Calculated properties

| formula | space group | system | functional | result |
|---|---|---|---|---|
| Ca-Mg-Cd compound CaMgCd4 | F-43m | - | DFT-r2SCAN | fraction of incident solar radiation absorbed by a flat surface 21 %; LSPR quality factor −ε′/ε″ (λ = 300 nm) 1.63; power reflection coefficient at 300 nm 67 %; visible light transmittance of a film 10 nm thick 21 %; polarised reflectance contrast ΔR at 300 nm 0 points |
| MgNiAs | Pnma | - | DFT-r2SCAN | fraction of incident solar radiation absorbed by a flat surface 52 %; LSPR quality factor −ε′/ε″ (λ = 633 nm) 0.00; power reflection coefficient at 633 nm 35 %; visible light transmittance of a film 10 nm thick 35 %; polarised reflectance contrast ΔR at 633 nm 18 points; CIELAB a* − b* 2 |
| Ca-In-Sn compound CaIn7Sn | Cm | - | DFT-r2SCAN | fraction of incident solar radiation absorbed by a flat surface 17 %; LSPR quality factor −ε′/ε″ (λ = 633 nm) 1.42; power reflection coefficient at 633 nm 82 %; visible light transmittance of a film 10 nm thick 17 %; polarised reflectance contrast ΔR at 633 nm 7 points; ⟨ε2^inter⟩ (λ = 800–2500 nm) 90.8 |
| Ba-Cu-Al compound BaCu2Al | R-3m | - | DFT-r2SCAN | fraction of incident solar radiation absorbed by a flat surface 39 %; LSPR quality factor −ε′/ε″ (λ = 633 nm) 0.97; power reflection coefficient at 633 nm 67 %; visible light transmittance of a film 10 nm thick 50 % |
| TaFeP (tantalum iron phosphide) | Pnma | - | DFT-r2SCAN | fraction of incident solar radiation absorbed by a flat surface 44 %; LSPR quality factor −ε′/ε″ (λ = 633 nm) 0.00; power reflection coefficient at 633 nm 57 %; visible light transmittance of a film 10 nm thick 17 %; polarised reflectance contrast ΔR at 633 nm 7 points |
| Pd5CdAs (palladium cadmium arsenide) | P4/mmm | - | r2SCAN+rVV10 | fraction of incident solar radiation absorbed by a flat surface 39 %; LSPR quality factor −ε′/ε″ (λ = 800 nm) 0.37 |
| Sc2TaAlC2 (scandium tantalum aluminum carbide) | P6_3/mmc | - | DFT-r2SCAN | fraction of incident solar radiation absorbed by a flat surface 44 %; LSPR quality factor −ε′/ε″ (λ = 633 nm) 0.08; power reflection coefficient at 633 nm 56 %; polarised reflectance contrast ΔR at 633 nm 10 points; median-to-maximum ratio of the plasma frequencies along the three principal axes 1 |
| BaPd2P2 | P4/mmm | - | DFT-r2SCAN | fraction of incident solar radiation absorbed by a flat surface 54 %; LSPR quality factor −ε′/ε″ (λ = 532 nm) 0.00; power reflection coefficient at 532 nm 31 %; visible light transmittance of a film 10 nm thick 52 %; polarised reflectance contrast ΔR at 532 nm 0 points; median-to-maximum ratio of the plasma frequencies along the three principal axes 1 |
| Sc-Ir-Al compound Sc6Ir7Al16 | Fm-3m | - | DFT-r2SCAN | fraction of incident solar radiation absorbed by a flat surface 48 %; LSPR quality factor −ε′/ε″ (λ = 633 nm) 0.00; power reflection coefficient at 633 nm 45 %; visible light transmittance of a film 10 nm thick 32 %; polarised reflectance contrast ΔR at 633 nm 0 points; median-to-maximum ratio of the plasma frequencies along the three principal axes 1 |
| Sr-In-Sn compound SrInSn2 | P4/mmm | - | DFT-r2SCAN | fraction of incident solar radiation absorbed by a flat surface 20 %; LSPR quality factor −ε′/ε″ (λ = 633 nm) 1.11; power reflection coefficient at 633 nm 76 %; visible light transmittance of a film 10 nm thick 22 % |
| Ca-Pd-In compound CaPdIn4 | Cmcm | - | DFT-r2SCAN | fraction of incident solar radiation absorbed by a flat surface 29 %; LSPR quality factor −ε′/ε″ (λ = 633 nm) 0.67; power reflection coefficient at 633 nm 71 %; visible light transmittance of a film 10 nm thick 21 % |
| Ti2InN | P63/mmc | - | r2SCAN+rVV10 | fraction of incident solar radiation absorbed by a flat surface 46 %; LSPR quality factor −ε′/ε″ (λ = 633 nm) 0.00; power reflection coefficient at 633 nm 54 % |
| Sc-Pd-Ga compound ScPdGa | Pnma | - | DFT-r2SCAN | fraction of incident solar radiation absorbed by a flat surface 42 %; LSPR quality factor −ε′/ε″ (λ = 633 nm) 0.22; power reflection coefficient at 633 nm 52 %; visible light transmittance of a film 10 nm thick 34 %; polarised reflectance contrast ΔR at 633 nm 12 points; ⟨ε2^inter⟩ (λ = 800–2500 nm) 28.0 |
| KTh2Sb4Te2 | I4/mmm | - | r2SCAN+rVV10 | fraction of incident solar radiation absorbed by a flat surface 51 %; LSPR quality factor −ε′/ε″ (λ = 633 nm) 0.00; power reflection coefficient at 633 nm 45 % |
| LuIrP (lutetium iridium phosphide) | Pnma | - | DFT-r2SCAN | fraction of incident solar radiation absorbed by a flat surface 55 %; LSPR quality factor −ε′/ε″ (λ = 633 nm) 0.00; power reflection coefficient at 633 nm 47 %; visible light transmittance of a film 10 nm thick 29 %; polarised reflectance contrast ΔR at 633 nm 3 points |
| Lu-Mg-Pd compound Lu2Mg3Pd5 | R-3m | - | DFT-r2SCAN | fraction of incident solar radiation absorbed by a flat surface 25 %; LSPR quality factor −ε′/ε″ (λ = 633 nm) 1.01; power reflection coefficient at 633 nm 62 %; visible light transmittance of a film 10 nm thick 47 %; polarised reflectance contrast ΔR at 633 nm 3 points; ⟨ε2^inter⟩ (λ = 800–2500 nm) 20.2 |
| Na-Pd-Ga compound NaPdGa | Pnma | - | DFT-r2SCAN | fraction of incident solar radiation absorbed by a flat surface 31 %; LSPR quality factor −ε′/ε″ (λ = 633 nm) 1.01; power reflection coefficient at 633 nm 71 %; visible light transmittance of a film 10 nm thick 35 %; polarised reflectance contrast ΔR at 633 nm 13 points |
| MgCu2Si (magnesium copper silicide) | P6_3/mmc | - | DFT-r2SCAN | fraction of incident solar radiation absorbed by a flat surface 36 %; LSPR quality factor −ε′/ε″ (λ = 250 nm) 0.90; power reflection coefficient at 250 nm 59 %; visible light transmittance of a film 10 nm thick 27 %; polarised reflectance contrast ΔR at 250 nm 17 points; median-to-maximum ratio of the plasma frequencies along the three principal axes 1 |
| NbFeB3 (niobium iron boride) | Cmcm | wavelength: 450, thickness: 10 | DFT-PBEsol | fraction of incident solar radiation absorbed by a flat surface 42 %; visible light transmittance of a film 10 nm thick 17 %; hyperbolic window width ΔE 0.00 eV; polarised reflectance contrast ΔR at 450 nm 6 points |
| Lu2CdIn4Sn | I4/mmm | - | r2SCAN+rVV10 | fraction of incident solar radiation absorbed by a flat surface 27 %; LSPR quality factor −ε′/ε″ (λ = 633 nm) 0.67; power reflection coefficient at 633 nm 73 %; visible light transmittance of a film 10 nm thick 17 %; polarised reflectance contrast ΔR at 633 nm 0 points; ⟨ε2^inter⟩ (λ = 800–2500 nm) 50.3 |
| AgSn5As3P | R3m | - | DFT-r2SCAN | fraction of incident solar radiation absorbed by a flat surface 26 %; LSPR quality factor −ε′/ε″ (λ = 633 nm) 0.33; power reflection coefficient at 633 nm 69 %; visible light transmittance of a film 10 nm thick 11 %; polarised reflectance contrast ΔR at 633 nm 4 points; ⟨ε2^inter⟩ (λ = 800–2500 nm) 61.1 |
| RaBaCu4As4 (radium barium copper arsenide) | P4mm | - | DFT-r2SCAN | fraction of incident solar radiation absorbed by a flat surface 51 %; LSPR quality factor −ε′/ε″ (λ = 555 nm) 0.00; power reflection coefficient at 555 nm 30 %; visible light transmittance of a film 10 nm thick 56 %; polarised reflectance contrast ΔR at 555 nm 3 points |
| Cs-Rb-Au-Zn compound CsRb2Au5Zn2 | Amm2 | - | DFT-r2SCAN | fraction of incident solar radiation absorbed by a flat surface 49 %; LSPR quality factor −ε′/ε″ (λ = 555 nm) 0.00; power reflection coefficient at 555 nm 43 %; visible light transmittance of a film 10 nm thick 36 %; polarised reflectance contrast ΔR at 555 nm 7 points |
| Li-Al compound LiAl2 | Fd-3m | - | DFT-r2SCAN | fraction of incident solar radiation absorbed by a flat surface 25 %; LSPR quality factor −ε′/ε″ (λ = 250 nm) 1.81; power reflection coefficient at 250 nm 70 %; visible light transmittance of a film 10 nm thick 23 %; polarised reflectance contrast ΔR at 250 nm 0 points |
| PdSe2 | Pa-3 | - | r2SCAN+rVV10 | fraction of incident solar radiation absorbed by a flat surface 46 %; LSPR quality factor −ε′/ε″ (λ = 633 nm) 0.00; power reflection coefficient at 633 nm 41 %; visible light transmittance of a film 10 nm thick 36 %; polarised reflectance contrast ΔR at 633 nm 0 points; ⟨ε2^inter⟩ (λ = 800–2500 nm) 31.3 |
| Pd5AgSe (palladium silver selenide) | P4/mmm | - | DFT-r2SCAN | fraction of incident solar radiation absorbed by a flat surface 36 %; LSPR quality factor −ε′/ε″ (λ = 633 nm) 0.34; power reflection coefficient at 633 nm 59 %; visible light transmittance of a film 10 nm thick 26 %; polarised reflectance contrast ΔR at 633 nm 2 points; ⟨ε2^inter⟩ (λ = 800–2500 nm) 42.2 |
| Au3InSb2 (gold indium antimonide) | P-62m | - | r2SCAN+rVV10 | fraction of incident solar radiation absorbed by a flat surface 25 %; LSPR quality factor −ε′/ε″ (λ = 633 nm) 0.56; power reflection coefficient at 633 nm 69 %; visible light transmittance of a film 10 nm thick 18 %; polarised reflectance contrast ΔR at 633 nm 6 points; ⟨ε2^inter⟩ (λ = 800–2500 nm) 69.5 |
| Ca-Cu-Zn compound Ca2CuZn | Amm2 | - | DFT-r2SCAN | fraction of incident solar radiation absorbed by a flat surface 27 %; LSPR quality factor −ε′/ε″ (λ = 555 nm) 1.03; power reflection coefficient at 555 nm 67 %; visible light transmittance of a film 10 nm thick 44 %; polarised reflectance contrast ΔR at 555 nm 24 points; median-to-maximum ratio of the plasma frequencies along the three principal axes 0.79 |
| Li-Mg-Hg-Cd compound Li2Mg2HgCd5 | R-3m | - | DFT-r2SCAN | fraction of incident solar radiation absorbed by a flat surface 20 %; LSPR quality factor −ε′/ε″ (λ = 300 nm) 3.19; power reflection coefficient at 300 nm 82 %; visible light transmittance of a film 10 nm thick 16 %; polarised reflectance contrast ΔR at 300 nm 4 points; median-to-maximum ratio of the plasma frequencies along the three principal axes 1 |
| ThAsPo2 | Cmcm | - | r2SCAN+rVV10 | fraction of incident solar radiation absorbed by a flat surface 41 %; LSPR quality factor −ε′/ε″ (λ = 633 nm) 0.00; power reflection coefficient at 633 nm 47 % |
| Ti3N3IF2 | Pmmm | - | DFT-r2SCAN | fraction of incident solar radiation absorbed by a flat surface 57 %; LSPR quality factor −ε′/ε″ (λ = 633 nm) 0.00; power reflection coefficient at 633 nm 38 %; visible light transmittance of a film 10 nm thick 69 % |
| SrGaSi | P-6m2 | - | r2SCAN+rVV10 | fraction of incident solar radiation absorbed by a flat surface 56 %; LSPR quality factor −ε′/ε″ (λ = 633 nm) 0.00; power reflection coefficient at 633 nm 31 %; visible light transmittance of a film 10 nm thick 36 %; polarised reflectance contrast ΔR at 633 nm 21 points |